α-aluminum oxide (space group R-3c), complex formed by silicon substituting for aluminum and germanium substituting for aluminum, charge -1, spin 1/2, about C3 symmetry, nucleus: Ge with 3 O at 2.04 Å, part of the defect and with the most spin / HSE06 hybrid DFT (remark: this charge is never the stable one) / C_Q(⁷³Ge) 155 MHz / nuclear quadrupole coupling asymmetry η 0.00 / site spin magnetisation (Voronoi-cell integration) 0.558 electrons / s contribution to the site's PAW-sphere spin magnetisation 0.004 electrons / p-orbital spin population in the atom's PAW sphere 0.398 electrons / d-orbital spin population in the atom's PAW sphere 0.004 electrons
β-Si3N4(0001) with 6.0 OH and 6.0 NH per nm², C atom (bonded to 3 H and In; one of 3 alike) of intact adsorbed InMe3, coverage 0.67 per nm² / r2SCAN ΔSCF on r2SCAN+rVV10 geometries (remark: not checked against measurements; the surface is metastable, as it has a lower form) / ΔBE(C 1s) vs. C bonded to 3 H and In in InMe3(g) -0.60 eV / initial-state C 1s binding energy shift vs. C bonded to 3 H and In in gas-phase InMe3 0.31 eV / relaxation contribution to the C 1s BE shift relative to C bonded to 3 H and In in the free InMe3 molecule -0.91 eV